Crystal & Symmetry & System & Theory & Remark & Anisotropic ¹⁸⁷Re hyperfine constant b (A∥ = a + 2b) [MHz] \\
\hline
monoclinic InGaZnO4 (indium gallium zinc oxide) & P2/m, monoclinic & rhenium incorporated on the gallium sublattice, Ga and Zn ordered in rows, charge +1, spin 3/2, about C1 symmetry, nucleus: Re with 5 O at 1.92 to 2.09 Å, part of the defect and with the most spin & r2SCAN on HSE06 geometries & transition-metal guests' couplings missed their lab check; the orbital term is left out, and may be large & -22.7 \\